Sr3Ga4O9 in P-1, gap: HSE06, wavelength: 589, thickness: 500 by r2SCAN => calculated Kane energy EP of the lowest direct interband transition 1.25 eV
Sr2TmTaO6 in Imm2, no. 44, gap: G0W0, wavelength: 193, thickness: 500 by r2SCAN (remark: 4f levels left out) => calculated Kane energy EP of the lowest direct interband transition 0.01 eV
KY2CuS4 in Cmcm, no. 63, gap: G0W0, wavelength: 248, thickness: 500 by r2SCAN => calculated Kane energy EP of the lowest direct interband transition 0.00 eV
CaFe2O4-type strontium yttrate, gap: HSE06, wavelength: 589, thickness: 500 by r2SCAN => calculated Kane energy EP of the lowest direct interband transition 0.00 eV
Gd3CuO6 in P-1, gap: HSE06, wavelength: 589, thickness: 30 by r²SCAN+U => calculated Kane energy EP of the lowest direct interband transition 0.01 eV
Lu4Al2O9 (LuAM) in P21/c, no. 14, gap: HSE06, wavelength: 589, thickness: 500 by r2SCAN => calculated Kane energy EP of the lowest direct interband transition 3.27 eV
Bi2Te4O11 in C2/c, no. 15, gap: HSE06, wavelength: 589, thickness: 500 by r2SCAN => calculated Kane energy EP of the lowest direct interband transition 1.22 eV
Sn2O3 (ditin trioxide) in R-3, no. 148 by r2SCAN => calculated Kane energy EP of the lowest direct interband transition 2.73 eV
Ca3Sn2O7 in Cmc21 by r2SCAN => calculated Kane energy EP of the lowest direct interband transition 0.12 eV
Na3Ag3W2O6F6 in R-3, no. 148 by r2SCAN => calculated Kane energy EP of the lowest direct interband transition 0.00 eV
rhombohedral zinc orthogermanate by r2SCAN => calculated Kane energy EP of the lowest direct interband transition 0.00 eV
ordered CuGa0.5Al0.5Se2 in I-4, no. 82 by r2SCAN => calculated Kane energy EP of the lowest direct interband transition 1.95 eV
orthorhombic Gd2TiO5 by r²SCAN+U => calculated Kane energy EP of the lowest direct interband transition 0.36 eV, calculated energy of the absorption threshold above the fundamental gap 0.18 eV, 589 nm birefringence 0.022, real refractive index (589 nm) 2.18
AlGeTe3 in P-31m, no. 162 by r2SCAN => calculated Kane energy EP of the lowest direct interband transition 0.01 eV
BaCu2O2 in I41/amd by r²SCAN+rVV10 => calculated Kane energy EP of the lowest direct interband transition 0.00 eV
ZrSnO4 in Cmmm, no. 65, gap: own, wavelength: 589, thickness: 500 by r2SCAN => calculated Kane energy EP of the lowest direct interband transition 0.00 eV
Al2GeO4 in Ama2, no. 40, gap: HSE06, wavelength: 589, thickness: 500 by r2SCAN => calculated Kane energy EP of the lowest direct interband transition 2.04 eV
Ga2Al4O9 in C2/m, no. 12 by r2SCAN => calculated Kane energy EP of the lowest direct interband transition 2.22 eV
ZrGe2O6 in P-31m, no. 162 by r2SCAN => calculated Kane energy EP of the lowest direct interband transition 0.23 eV
LiSrAs in Pnma, no. 62 by r2SCAN => calculated Kane energy EP of the lowest direct interband transition 0.00 eV
Mg2CdTe3 in Cc, no. 9 by r2SCAN => calculated Kane energy EP of the lowest direct interband transition 7.84 eV
chalcopyrite lithium selenoindate by r2SCAN => calculated Kane energy EP of the lowest direct interband transition 2.67 eV
OsAl2 in I4/mmm by r2SCAN => calculated Kane energy EP of the lowest direct interband transition 0.24 eV
SiS2 (silicon(IV) sulfide) in Fdd2, no. 43, gap: HSE06, wavelength: 589, thickness: 500 by r2SCAN => calculated Kane energy EP of the lowest direct interband transition 0.04 eV